[detailed balance with unit sticking on optB88-vdW//rev-vdW-DF2] Ru(10-15) with adsorbed BH₃ (remark: the same calculation in rev-vdW-DF2 missed its lab check on binding energies): common logarithm of the desorption rate coefficient k_des in s⁻¹ at 200 °C = -12.1, common logarithm of the desorption rate coefficient k_des in s⁻¹ at 300 °C = -7.1, common logarithm of the desorption rate coefficient k_des in s⁻¹ at 400 °C = -3.6
[LAK on r2SCAN geometries] amorphous InGaZnO4 (cooled at 3 K/ps), O atom (bonded to 2 In and 1 Zn at 1.89 to 2.06 Å) (the higher in coupling of 2 such), defect-free, quenched sample 3 (remark: such values missed their lab check; a learned potential made the glass): ¹⁷O C_Q = 5.20 MHz
[rev-vdW-DF2//r2SCAN+rVV10] clean Mo(110), dicarbonyl(methylcyclopentadienyl)(nitrosyl)molybdenum adsorbed on a full inhibitor layer of bis(dimethylamino)dimethylsilane (bound by SiMe2(NMe2)2 → SiC6H17N2* + ½ H2; 2.0 per nm²), 1.54 nm² supercell (remark: not checked against measurements): energy of molecular adsorption, with negative values meaning bound = -0.60 eV
[rev-vdW-DF2] Rh(acac)3 adsorbed on Al/Rh-terminated RhAl(110), acac: acetylacetonate: d(C_ads–Rh_surf), shortest = 2.19 Å, d(O_ads–Al_surf), shortest = 1.87 Å, longest C-C bond length in the adsorbate = 1.53 Å, largest Rh-O bond length inside the adsorbate = 2.08 Å, largest C-O bond length inside the adsorbate = 1.44 Å
[r2SCAN+rVV10] Si(100) 2×1 with both atoms of every dimer bearing one Cl, and F in place of 5.1 Cl per nm², removal of one surface atom as SiF2(g), 1.18 nm² surface cell (remark: not checked against measurements; an upper bound): lowest removal energy found among the sites, with any ligands supplied by the surface = 4.94 eV
[PBEsol (partly with r2SCAN force constants) + T-matrix and Boltzmann transport] wurtzite AlN (P6₃mc), Ta-on-Al substitution (Ta_Al), neutral defect with 2 unpaired electrons, concentration 1 × 10²⁰ cm⁻³, directionally averaged (remark: the same calculation in r2SCAN missed its lab check; leaves out scattering by the defect's spin or reorientation): κL (300 K, defect mass perturbation only) = 113 W/m·K, κ_lat at 300 K with the defect modeled as a pure force-constant perturbation = 185 W/m·K
[CCSD(T)//ωB97X-D3(BJ)] gas-phase dissociative electron attachment e⁻ + TeCl(OMe) → Te(OMe)⁻ + Cl (remark: not checked against measurements): reaction threshold energy from thermochemistry at 0 K = 0.83 eV
[hybrid DFT (HSE06)] an O vacancy near the interface of amorphous ZrO2 on amorphous Al2O3, 4.1 Å into the amorphous ZrO2 from interface 2, at a site bonded to 3 Zr (remark: one site in one model): total spin magnetic moment (q = +2) = 0.00 μB, shortest Zr–Zr internuclear distance across the vacancy with defect charge q = +2 = 3.67 Å
[rev-vdW-DF2//r2SCAN+rVV10] otherwise H-passivated 4H-SiC(0001) surface with bilayer-high steps, reaction C2H2(g) → C2H2* (addition to dangling bonds; one C atom bonds to the bare site) at a bare C atom at a step's edge, H adsorbed on a neighbouring C atom, 2.62 nm² slab cell (remark: r2SCAN+rVV10 missed its lab check on barriers): ΔE‡ (from the adsorbed state) = 0.27 eV, ETS relative to separated reactants = 0.07 eV, reverse barrier = 0.94 eV, overall reaction barrier, maximum energy rise from any state to a subsequent state = 0.27 eV
[PBEsol (partly with r2SCAN force constants) + T-matrix and Boltzmann transport] rock-salt MgO, C-on-Mg substitution (C_Mg), q = +2, C relaxed off-site, no electron–phonon scattering, defect density 1e20 cm⁻³ (remark: the same calculation in r2SCAN missed its lab check on dopants that give free carriers): κL (300 K, defect mass perturbation only) = 51.8 W/m·K
[DFT (r2SCAN)] a-InGaO (In:Ga = 1:1), O atom (bonded to 1 In and 2 Ga; to 2 In and 2 Ga without the defect; 3.35 Å from the defect) at an O vacancy holding two H (charge +2; as one H on metal and a hydroxyl; the missing O was bonded to 2 In and 1 Ga; nearest metals Ga at 1.9 Å, In at 2.3 Å, In at 2.3 Å, Ga at 3.6 Å and In at 3.7 Å) (remark: such values missed their lab check; a learned potential made the glass): ¹⁷O C_Q = 4.52 MHz, EFG tensor asymmetry = 0.81
[one-shot HSE06 on r2SCAN+rVV10 orbitals and geometries] a free-standing (110) film of 8 cation layers cut from polar orthorhombic (Pca21) Hf0.5Zr0.5O2, polar axis c, Hf and Zr in alternate planes, 1×2 cell, bare (remark: not checked against measurements; the k-mesh can miss a band edge): average ionization potential of the two surfaces = 6.59 eV, electron affinity referenced to the mean vacuum level of the two surfaces = 1.37 eV, calculated bandgap energy (counting any surface states) = 5.22 eV